{"formula": "Ga2NP", "sg": "P-6m2", "xc": "LDA", "theoretical band gap E_g [eV]": 0.00}
{"formula": "ordered PdGe0.5Si0.5", "sg": "P21/m, No. 11", "xc": "PBE", "lowest q = 0 optical phonon frequency ν_opt (minus sign if imaginary) [cm^-1]": 90.16}
{"formula": "GeS", "case": "sheet, -1.2% uniaxial strain in its plane, at right angles to a shortest lattice vector", "xc": "PET-OMAD-S (machine-learned potential)", "E_strain [meV atom⁻¹]": 0.112, "σ_2D (uniaxial, tensile positive) [N/m]": -0.121}
{"formula": "rhombohedral FeF3", "sg": "R-3c, No. 167", "case": "under biaxial strain of +1.5% in the (0001) plane", "xc": "r²SCAN", "largest on-site spin moment [Bohr magnetons]": 4.198, "measured": "unstrained FeF3 (rhombohedral, R-3c): ordered moment = 4.45 μB (for Fe, neutron diffraction)"}
{"formula": "Sn3SiC4", "sg": "P-43m", "case": "-1.2% biaxial strain in the (001) plane", "xc": "optB86b-vdW", "E_strain [meV atom⁻¹]": 3.398, "average in-plane normal stress (+ tensile, − compressive) [GPa]": -3.104}
{"formula": "Li2CoMn3O8", "sg": "R-3m", "case": "+1% uniaxial strain along [11-20]", "xc": "PBE", "average lateral strain [%]": -0.278}
{"formula": "In7P5As2", "sg": "C2, No. 5", "case": "C2 site ordering, fraction of unlike pairs = 48%", "xc": "PBEsol", "remark": "doubtful: the gap is so narrow that the bands may be inverted", "CBM effective mass [mₑ]": 0.02}
{"formula": "MoWS4", "sg": "P-6m2", "case": "-2% biaxial strain in the (0001) plane", "xc": "PET-MAD-S 1.6+D3(BJ) (machine-learned potential)", "remark": "without LO-TO splitting", "highest phonon wavenumber at q = 0 (without LO–TO splitting) [cm^-1]": 452}
{"formula": "ordered Sn0.25Ge0.125Si0.625", "sg": "Cm, No. 8", "xc": "LAK", "remark": "doubtful: the gap is so narrow that the bands may be inverted", "CBM effective mass [mₑ]": 0.29}
{"formula": "GaSc5N6", "sg": "Amm2", "case": "-0.5% biaxial strain in the (001) plane", "xc": "PBEsol", "theoretical minimum direct energy gap [eV]": 1.500}
{"formula": "Ga2InP2As", "sg": "P3m1", "case": "at 6 GPa", "xc": "GW (G₀W₀@LDA)", "theoretical band gap E_g [eV]": 0.89}
{"formula": "ThCr2Si2-type BaNi2As2", "xc": "MACE-MPA-0 (machine-learned potential)", "mean atomic volume [Å3/atom]": 20.2}